DFT results

| compound | case | theory | remark | clamped-film piezoelectric coefficient d33,f along the film normal [pm/V] |
|---|---|---|---|---|
| polar orthorhombic (Pca21) ZrO2 with Ca on 6.25% of the cation sites and compensating vacancies on 3.12% of the O sites | (001) film at +2% biaxial strain, one quasi-random Zr30Ca2O62 cell, single domain, axis 1 the long one and 3 along the polarization as counted from fluorite | r2SCAN+rVV10 | not checked against measurements; the polar phase is strongly distorted; functionals disagree widely | -7.37 |